Simulation summary

PtSnU (No. 189), +1.5% uniaxial strain along [1-100] by mBEEF → net moment 0.98 μB/atom
HfMo2O8V (No. 21) by GGA-PBEsol (remark: not the ground state; doubtful: the cell isn't fully relaxed) → net moment 0.19 μB/atom
SrMn7O12 (Im-3), -3% biaxial strain in the (001) plane, other dimensions held by GGA-PBEsol (remark: doubtful: two programs disagree under PBEsol) → net moment 1.20 μB/atom
B6Pu (No. 123) by TASK → net moment 0.00 μB/atom
CrPt (No. 51), -2% biaxial strain in the (001) plane by BEEF-vdW → net moment 0.00 μB/atom
CdMnO3 (No. 140) by TPSS (remark: not the ground state) → net moment 0.60 μB/atom
AgCuFe2Li6 (No. 8) by v2-sregTM → net moment 0.51 μB/atom
NiO3Zn2 (No. 164) by DFT-LDA → net moment 0.33 μB/atom
Fe7Sn7F34 (C2/m) by LDA+U (remark: not the ground state) → net moment 0.71 μB/atom
D019 InNi3, +3% biaxial strain in the (0001) plane by r2SCAN meta-GGA → net moment 0.20 μB/atom
AlMnSSb (No. 160) by SCAN (remark: not the ground state) → net moment 1.25 μB/atom
Co2Ge2Np (No. 139) by DFT-LDA → net moment 0.78 μB/atom
CoFe3Si4 (No. 146) by MN15-L → net moment 0.46 μB/atom
Se4Ti3 (No. 12), +1.2% shear strain between [010] and [001] by r2SCAN meta-GGA (remark: doubtful) → net moment 0.06 μB/atom
FeSe (P63/mmc) by GGA-PBEsol (remark: not the ground state) → net moment 1.17 μB/atom
CuMnNaSe2 (No. 8), -0.8% biaxial strain in the (001) plane by HSE06 hybrid DFT → net moment 0.00 μB/atom